DFT results

formula, system, functional, remark, quadrupole coupling C_Q of ¹¹⁵In [MHz], field-gradient asymmetry η
amorphous InGaZnO4, "In atom (bonded to 6 O; 3.74 Å from the defect) at interstitial H (charge -1; as H on metal; nearest metals Zn at 1.8 Å, In at 1.8 Å, In at 2.6 Å, In at 3.2 Å and Ga at 3.3 Å)", DFT-r2SCAN, "such values missed their lab check, which had only other elements; a learned potential made the glass; usually not the lowest form at this charge; includes a lasting rearrangement of the glass", -216, 0.28